Simulation summary

| crystal | system | functional | remark | reaction threshold energy from thermochemistry at 0 K [eV] |
|---|---|---|---|---|
| gas-phase dissociative electron attachment e⁻ + InH2(OEt) → InH2 + OEt⁻ | - | r2SCAN-D4//ωB97X-D3(BJ) | not checked against measurements | 1.61 |
| gas-phase dissociative ionization e⁻ + MgCp(NHMe) → MgCp⁺ + NHMe + 2 e⁻ | - | PBE0-D3(BJ)//ωB97X-D3(BJ) | not checked against measurements | 9.56 |
| gas-phase dissociative ionization e⁻ + In(allyl)Me2 → InMe2⁺ + allyl + 2 e⁻ | - | ωB97M-V//ωB97X-D3(BJ) | not checked against measurements | 7.91 |
| gas-phase reaction e + SeCl(NH2) → NH2⁺ + SeCl + 2e | - | r2SCAN-D4//ωB97X-D3(BJ) | not checked against measurements | 13.57 |
| gas-phase dissociative electron attachment e⁻ + HNEt2 → CH3CH2NHCH2⁻ + CH3 | parent molecule: diethylamine | PBE0-D3(BJ)//ωB97X-D3(BJ) | not checked against measurements | 3.87 |
| gas-phase DEA reaction TeO2Cl + e⁻ → TeO2 + Cl⁻ | - | ωB97M-V//ωB97X-D3(BJ) | not checked against measurements | -2.31 |
| the gas-phase dissociative electron attachment e⁻ + AlMe2(OCH2CF3) → AlMe2 + OCH2CF3⁻ | - | B2GP-PLYP-D3(BJ)//ωB97X-D3(BJ) | not checked against measurements | 2.72 |
| gas-phase dissociative ionization e⁻ + InCl2(OSiMe3) → InCl(OSiMe3)⁺ + Cl + 2 e⁻ | - | ωB97M-V//ωB97X-D3(BJ) | not checked against measurements | 11.22 |
| BCl⁻ formation through loss of neutral NH2 in DEA to gaseous BCl(NH2) | - | PBE0-D3(BJ)//ωB97X-D3(BJ) | not checked against measurements | 4.20 |
| the gas-phase ion-pair formation e⁻ + WF4(NH2) → WF3(NH2)⁺ + F⁻ + e⁻ | - | ωB97M-V//ωB97X-D3(BJ) | not checked against measurements | 9.74 |
| the gas-phase dissociative electron attachment e⁻ + ZnCl2(py) → ZnCl(py) + Cl⁻ | py: pyridine | r2SCAN-D4//ωB97X-D3(BJ) | not checked against measurements | 1.14 |
| the gas-phase ion-pair formation e⁻ + LaCp3 → LaCp2⁺ + Cp⁻ + e⁻ | - | ωB97M-V//ωB97X-D3(BJ) | not checked against measurements | 7.12 |
| gas-phase ion-pair formation e⁻ + GaBr3(thf) → GaBr2(thf)⁺ + Br⁻ + e⁻ | thf: tetrahydrofuran | B2GP-PLYP-D3(BJ)//ωB97X-D3(BJ) | not checked against measurements | 6.77 |
| the gas-phase dissociative ionization e⁻ + GaH(OiPr) → Ga(OiPr) + H⁺ + 2 e⁻ | - | CCSD(T)//ωB97X-D3(BJ) | not checked against measurements | 14.61 |
| the gas-phase dissociative ionization e⁻ + GaH2Ph → GaH2⁺ + Ph + 2 e⁻ | - | ωB97M-V//ωB97X-D3(BJ) | not checked against measurements | 10.67 |
| electron-induced dipolar dissociation of gaseous GeClBr3 into Br⁻ and GeClBr2⁺ | - | r2SCAN-D4//ωB97X-D3(BJ) | not checked against measurements | 8.03 |
| gas-phase ion-pair formation e⁻ + Nb(NtBu)Cl → NbCl⁻ + NtBu⁺ (rearranged) + e⁻ | - | B2GP-PLYP-D3(BJ)//ωB97X-D3(BJ) | not checked against measurements; a ground state's spin is unsure | 10.86 |
| gas-phase dissociative ionization e⁻ + Sn(OMe)3 → Sn(OMe)2⁺ (rearranged) + OCH3 + 2 e⁻ | - | B2GP-PLYP-D3(BJ)//ωB97X-D3(BJ) | not checked against measurements | 9.49 |
| Mo(C2H4)(CO)3⁻ formation through loss of neutral CO in DEA to gaseous Mo(C2H4)(CO)4 | - | r2SCAN-D4//ωB97X-D3(BJ) | not checked against measurements | 0.01 |
| gas-phase DEA reaction POI2 + e⁻ → POI + I⁻ | - | B2GP-PLYP-D3(BJ)//ωB97X-D3(BJ) | not checked against measurements | -2.29 |
| the gas-phase ion-pair formation e⁻ + mmp → CH3OCH2C(O)CH3⁺ + CH3⁻ + e⁻ | parent molecule: 1-methoxy-2-methyl-2-propoxyl radical | B2GP-PLYP-D3(BJ)//ωB97X-D3(BJ) | not checked against measurements | 9.04 |
| the gas-phase ion-pair formation e⁻ + VOCl2 → VOCl⁺ + Cl⁻ + e⁻ | - | r2SCAN-D4//ωB97X-D3(BJ) | not checked against measurements; an electronic state is unsure | 9.38 |
| gas-phase DEA reaction CoOF + e⁻ → CoF + O⁻ | - | PBE0-D3(BJ)//ωB97X-D3(BJ) | not checked against measurements; a ground state's spin is unsure | 3.02 |
| electron-induced dipolar dissociation of gaseous InF2Cl into Cl⁻ and InF2⁺ | - | CCSD(T)//ωB97X-D3(BJ) | not checked against measurements | 9.10 |